{"compound": "glassy niobium tantalum oxide (Ta/(Nb+Ta) = 0.47)", "method": "r²SCAN+rVV10", "remark": "a learned potential made the glass; the cells have voids", "mean Born charge (Nb) [e]": 6.20, "mean Born charge (O) [e]": -2.48, "mean Born charge (Ta) [e]": 6.22}
{"compound": "amorphous La60Ti25Zr10Si5 oxide", "method": "r²SCAN+rVV10", "remark": "a learned potential made the glass", "mean Born charge (La) [e]": 4.21, "mean Born charge (O) [e]": -2.52, "mean Born charge (Si) [e]": 3.26, "mean Born charge (Ti) [e]": 4.45, "mean Born charge (Zr) [e]": 4.93}
{"compound": "glassy Ge–Te–Se (20 at.% Ge, 72 at.% Te and 8 at.% Se)", "method": "r²SCAN+rVV10", "remark": "a learned potential made the glass", "mean Born charge (Ge) [e]": 2.23, "mean Born charge (Se) [e]": -1.81, "mean Born charge (Te) [e]": -0.41}
{"compound": "glassy Si-Mg-O-N (cation ratio Si:Mg = 73:27, N/(N+O) = 0.69)", "method": "r²SCAN+rVV10", "remark": "a learned potential made the glass", "mean Born charge (Mg) [e]": 2.08, "mean Born charge (N) [e]": -2.32, "mean Born charge (O) [e]": -2.01, "mean Born charge (Si) [e]": 3.15}
{"compound": "amorphous Ge30Sb10Se60", "method": "r²SCAN+rVV10", "remark": "a learned potential made the glass", "mean Born charge (Ge) [e]": 2.40, "mean Born charge (Sb) [e]": 2.86, "mean Born charge (Se) [e]": -1.64}
{"compound": "glassy NbGaOx (Nb:Ga = 55:45)", "method": "r²SCAN+rVV10", "remark": "a learned potential made the glass", "mean Born charge (Ga) [e]": 3.25, "mean Born charge (Nb) [e]": 5.49, "mean Born charge (O) [e]": -2.19}
{"compound": "glassy SiBAlCaOx (Si:B:Al:Ca = 67:19:8:6)", "method": "r²SCAN+rVV10", "remark": "a learned potential made the glass", "mean Born charge (Al) [e]": 2.69, "mean Born charge (B) [e]": 2.20, "mean Born charge (Ca) [e]": 2.33, "mean Born charge (O) [e]": -1.62, "mean Born charge (Si) [e]": 3.22}
{"compound": "glassy SiBTiOx (Si:B:Ti = 59:31:10)", "method": "r²SCAN+rVV10", "remark": "a learned potential made the glass; the cells have voids", "mean Born charge (B) [e]": 2.26, "mean Born charge (O) [e]": -1.64, "mean Born charge (Si) [e]": 3.32, "mean Born charge (Ti) [e]": 3.62}
{"compound": "glassy Si-Mg-O-N (cation ratio Si:Mg = 93:7, N/(N+O) = 0.82)", "method": "r²SCAN+rVV10", "remark": "a learned potential made the glass", "mean Born charge (Mg) [e]": 2.14, "mean Born charge (N) [e]": -2.39, "mean Born charge (O) [e]": -1.99, "mean Born charge (Si) [e]": 3.24}
{"compound": "glassy Hf-La-O-N (cation ratio Hf:La = 79:21, N/(N+O) = 0.07)", "method": "r²SCAN+rVV10", "remark": "a learned potential made the glass", "mean Born charge (Hf) [e]": 4.89, "mean Born charge (La) [e]": 4.27, "mean Born charge (N) [e]": -3.10, "mean Born charge (O) [e]": -2.56}
{"compound": "glassy silicon potassium titanium oxide (K/(Si+K+Ti) = 0.13, Ti/(Si+K+Ti) = 0.06)", "method": "r²SCAN+rVV10", "remark": "a learned potential made the glass; the cells have voids", "mean Born charge (K) [e]": 1.19, "mean Born charge (O) [e]": -1.66, "mean Born charge (Si) [e]": 3.22, "mean Born charge (Ti) [e]": 3.64}
{"compound": "glassy aluminum hafnium oxide (Hf/(Al+Hf) = 0.15)", "method": "r²SCAN+rVV10", "remark": "a learned potential made the glass", "mean Born charge (Al) [e]": 2.84, "mean Born charge (Hf) [e]": 4.49, "mean Born charge (O) [e]": -1.97}
{"compound": "amorphous Al78P12Si10 oxide", "method": "r²SCAN+rVV10", "remark": "a learned potential made the glass", "mean Born charge (Al) [e]": 2.74, "mean Born charge (O) [e]": -1.73, "mean Born charge (P) [e]": 3.54, "mean Born charge (Si) [e]": 3.12}
{"compound": "glassy Si:H (27 at.% H, 1.958 g/cm3)", "method": "r²SCAN+rVV10", "remark": "a learned potential made the glass", "mean Born charge (H) [e]": -0.58, "mean Born charge (Si) [e]": 0.22}
{"compound": "amorphous Ta70Ti30 oxide", "method": "r²SCAN+rVV10", "remark": "a learned potential made the glass", "mean Born charge (O) [e]": -2.55, "mean Born charge (Ta) [e]": 6.38, "mean Born charge (Ti) [e]": 5.11}
{"compound": "glassy InSiOx (In:Si = 70:30)", "method": "r²SCAN+rVV10", "remark": "a learned potential made the glass", "mean Born charge (In) [e]": 3.23, "mean Born charge (O) [e]": -1.95, "mean Born charge (Si) [e]": 3.23}
{"compound": "amorphous In83W17 oxide", "method": "r²SCAN+rVV10", "remark": "a learned potential made the glass", "mean Born charge (In) [e]": 3.39, "mean Born charge (O) [e]": -2.17, "mean Born charge (W) [e]": 5.87}
{"compound": "glassy Sb–Te (41 at.% Sb and 59 at.% Te)", "method": "r²SCAN+rVV10", "remark": "a learned potential made the glass", "mean Born charge (Sb) [e]": 3.05, "mean Born charge (Te) [e]": -2.11}
{"compound": "glassy ZrTaOx (Zr:Ta = 71:29)", "method": "r²SCAN+rVV10", "remark": "a learned potential made the glass", "mean Born charge (O) [e]": -2.54, "mean Born charge (Ta) [e]": 5.93, "mean Born charge (Zr) [e]": 5.27}
{"compound": "glassy AlTaOx (Al:Ta = 65:35)", "method": "r²SCAN+rVV10", "remark": "a learned potential made the glass", "mean Born charge (Al) [e]": 3.00, "mean Born charge (O) [e]": -2.04, "mean Born charge (Ta) [e]": 5.19}
{"compound": "glassy BSiAlZnOx (B:Si:Al:Zn = 52:22:16:10)", "method": "r²SCAN+rVV10", "remark": "a learned potential made the glass", "mean Born charge (Al) [e]": 2.76, "mean Born charge (B) [e]": 2.20, "mean Born charge (O) [e]": -1.60, "mean Born charge (Si) [e]": 3.25, "mean Born charge (Zn) [e]": 2.04}
{"compound": "glassy GeInSnZnOx (Ge:In:Sn:Zn = 30:29:29:12)", "method": "r²SCAN+rVV10", "remark": "a learned potential made the glass", "mean Born charge (Ge) [e]": 3.51, "mean Born charge (In) [e]": 3.32, "mean Born charge (O) [e]": -1.99, "mean Born charge (Sn) [e]": 3.99, "mean Born charge (Zn) [e]": 2.21}
{"compound": "glassy hafnium lanthanum oxide (La/(Hf+La) = 0.1)", "method": "r²SCAN+rVV10", "remark": "a learned potential made the glass", "mean Born charge (Hf) [e]": 4.96, "mean Born charge (La) [e]": 4.29, "mean Born charge (O) [e]": -2.50}
{"compound": "glassy TiNbLaOx (Ti:Nb:La = 53:37:10)", "method": "r²SCAN+rVV10", "remark": "a learned potential made the glass", "mean Born charge (La) [e]": 4.65, "mean Born charge (Nb) [e]": 6.22, "mean Born charge (O) [e]": -2.56, "mean Born charge (Ti) [e]": 5.11}